First-principles data

Task: estimate the HSE06 ΔSCF on r2SCAN+rVV10 geometries result for a surface N atom (bonded to Si, and to Mo of the adsorbate; accepting an H bond from N; level with the adsorbate-free surface's top heavy atom) beside the adsorbed product of the step N-MoCl4* + N2H4 → N-MoCl3(NHNH2)* + HCl (earlier: MoCl5 binds at N-H and loses Cl as HCl) on β-Si3N4(0001) with 6.0 NH2 and 6.0 NH per nm² (coverage 0.67 per nm²) (remark: its lab check passed, but had no case like this; the product may have lower forms).
Answer: N 1s core-level binding energy (CLBE, from the surface's pre-adsorption vacuum level, aligned to one measured peak) 400.64 eV and XPS chemical shift of N 1s from the substrate component 0.20 eV

Task: estimate the rev-vdW-DF2//r2SCAN+rVV10 result for the reaction [C2H3O2]* + Mo(cht)(CO)3 → [C2H3O2]Mo(cht)(CO)2* + CO (Mo(cht)(CO)3 = tricarbonyl(cycloheptatriene)molybdenum) at a full inhibitor layer of acetic acid (bound by AcOH → C2H3O2* + ½ H2; 7.4 per nm²) on clean W(110) (surface cell area 1.48 nm²) (remark: not checked against measurements).
Answer: reaction energy to the adsorbed products, relative to the separated reactants 1.05 eV and reaction energy between isolated reactants and isolated products 1.20 eV

Q: What does ωB97X-D3(BJ) give for gaseous GeCl3(OCH2CF3)⁻ (doublet, anion of: trichloro(2,2,2-trifluoroethoxy)germane)?
A: The zero point energy (ZPE) is 1.385 eV.

Q: What does harmonic transition-state theory on rev-vdW-DF2 give for the dissociation of adsorbed cyclo[C(CH3)(SiI)CHCHCHCH] into adsorbed MeCp and SiI on the Si-terminated (011) surface of PtSi (lattice parameters b < a < c) (remark: this method missed its lab check on barriers; the saddle is mainly another motion than the bond's breaking; further bonds break past the saddle)?
A: The log10 of the rate constant of the forward reaction in s⁻¹ at 200 °C is 3.8, the log10 of the rate constant of the forward reaction in s⁻¹ at 300 °C is 5.5, the log10 of the rate constant of the forward reaction in s⁻¹ at 400 °C is 6.7 and the log10 of the reverse rate coefficient in s⁻¹ per surface site at 300 °C, for unit coverages of the reacting species is 4.3.

Q: What does rev-vdW-DF2 give for the dissociation step *Ti(NH2)Br → *TiBr + *NH2 on the (100) facet of TiN terminated by both N and Ti?
A: The titanium-nitrogen distance in the activated complex (bond being broken) is 3.49 Å, the modulus of the imaginary harmonic frequency of the transition structure on a rigid slab is 145 1/cm, the total net Bader charge of the adsorbed species in the TS geometry is 0.02 e and the zero-point energy contribution to the forward activation barrier is -0.03 eV.

Task: estimate the PBE0-D3(BJ)//ωB97X-D3(BJ) result for the gas-phase reaction Si(CH3)3(N(CH3)2) + C6H5OH → Si(CH3)3(OC6H5) + HN(CH3)2 (second reactant: a molecular model of a phenolic hydroxyl; surface modeled: an oxidised carbon mask, or a resist) (remark: not checked against measurements).
Answer: molar reaction enthalpy ΔrH at T = 298 K -46.3 kJ mol⁻¹

Task: estimate the HISS result for the fluorine-on-oxygen substitutional defect in amorphous indium-gallium-zinc oxide (In:Ga:Zn molar ratio of 1:2:1) (at an O site originally bonded to Ga at 1.83 Å, Zn at 1.91 Å, Ga at 1.97 Å) (remark: a learned potential made the glass; not checked against measurements; one site in one model; may include the glass's own relaxation; the ion has left its site, so it's more like an interstitial near a neutral vacancy).
Answer: trap depth Ec − Et (+1/−1) -0.18 eV

Q: What does r2SCAN+rVV10 give for the reaction Ga(CH3)* + 2 F* → Ga vacancy + GaF2(CH3)(g) at a top Ga atom (originally bonded to 3 F and 2 O) on fluorinated beta-Ga2O3(010), 11.6 F/nm² (1.37 nm² supercell) (remark: not checked against measurements; the surface is metastable, as it has a lower form)?
A: The desorption energy of the volatile etch product is 4.47 eV.